{"compound": "a CuInP2S6-type monolayer of AgBiP2S6", "system": "in a form with no polar shift, on the polar form's lattice", "method": "r2SCAN+rVV10", "remark": "not checked against measurements; it has no polar well", "relative energy with respect to the polar structure [meV per 10-atom cell]": -0.3}
{"compound": "a CuInP2S6-type monolayer of CuYP2S6", "system": "in a form with no polar shift, on the polar form's lattice", "method": "HSE06 on r2SCAN+rVV10 geometries", "remark": "not checked against measurements", "relative energy with respect to the polar structure [meV per 10-atom cell]": 167.00}
{"compound": "one-layer CuLaP2S6 sheet adopting the CuInP2S6 structure", "system": "paraelectric phase, on the ferroelectric lattice", "method": "DFT-LDA", "remark": "not checked against measurements", "relative energy with respect to the polar structure [meV per 10-atom cell]": 273.67}